First-principles data

- otherwise H-covered Si(111), reaction GeH4(g) → GeH3* + H* (dissociative adsorption) at two neighbouring top atoms (bare Si and bare Si), 1.15 nm² cell: r²SCAN+rVV10 length of the new Ge-Si bond in the product 2.38 Å, length of the new H-Si bond in the product 1.49 Å